Calculated properties

When sodium replacing lithium (Na_{Li}) in LiCd2GaSe4 (lithium cadmium gallium selenide) (I-4) (1/4 substitution) is calculated with r²SCAN, the calculated max. energy gap near E_F is 1.673 eV and the calculated gap between the highest occupied and lowest unoccupied levels is 1.673 eV.

We ran r²SCAN on ZnInNO (Pca21) and found that its ΔE_f is -0.86 eV/atom.

We ran vdW-DF3-opt2 on a 2D slab of zirconium monotelluride (ZrTe) (P4/nmm) (1 ML) and found that its cleaving energy is 0.60 J/m^2.

We ran vdW-DF3-opt1 on iron replacing molybdenum (Fe_{Mo}) in A15 Mo3Al (dopant: Fe, 16.7%) and found that its near-Fermi-level density of states (DOS, window half-width ≈ 0.4 eV) is 0.659 states/eV per atom.

We ran HISS on the (11-20) surface of Hf4GeC2Bi (P-6m2) (5.0 Å film) (remark: doubtful: it includes the strain energy of another functional's geometry) and found that its surface formation energy is 2.02 J/m^2.

We ran HSE on the (100) facet of HgP2 (mercury phosphide) (Pna21) (19.6 Å thick film) and found that its calculated electronic band gap is 1.88 eV.

When the (100) facet of TaWMo2 intermetallic (Immm) (11.1 Å thick film) is calculated with HSE (remark: doubtful: it includes the strain energy of another functional's geometry), the surface formation energy is 3.93 J/m^2.

When Bi substituting for Se in CoSeBr (P-1) (1 in 12) is calculated with mBEEF, the total spin moment m_s of the cell is 1 μ_B and the max. atomic spin moment m_s is 0.526 μ_B.

We ran r²SCAN on a neutral oxygen self-interstitial (O_{i}) in Ba3Ti2MnO9 (barium titanium manganese oxide) (P-3m1) (supercell of 45 atoms) and found that its largest displacement magnitude among host-lattice atoms is 0.693 Å.

We ran r²SCAN on BaPt2Zn4 (P42/mnm) and found that its near-Fermi-level density of states (DOS, window half-width ≈ 0.4 eV) is 0.273 states/eV per atom.

When the neutral potassium vacancy (V_{K}) in KMgAuSe2 (potassium magnesium gold selenide) (P2/c) (30 atoms per supercell, pure elements as reference) is calculated with TM (remark: doubtful: it includes the strain energy of another functional's geometry), the E_form is 3.29 eV.

When Ag4Hg2Sn2Se3STe4 (Cm) is calculated with GGA-PBEsol, the avg. distance from Se to its 4 NNs is 2.636 Å and the avg. distance from S to its 4 NNs is 2.527 Å.

We ran PBEsol+SOC on Ru2Co intermetallic (P-3m1) and found that its net magnetization is 0.28 μ_B/atom.

We ran r²SCAN on the (100) facet of K2PdS2 (potassium palladium sulfide) (Immm) (9.0 Å thick film) and found that its calculated electronic band gap is 0.00 eV.

We ran HSE on the (010) facet of Co4Pt3Ni intermetallic (Immm) (7.5 Å thick film) and found that its calculated electronic band gap is 0.00 eV.

We ran DFT-LDA on the (100) facet of Nb2S (niobium sulfide) (P4/nmm) (5.0 Å thick film) and found that its near-Fermi-level density of states (DOS, window half-width ≈ 0.2 eV) is 0.809 states/eV per atom.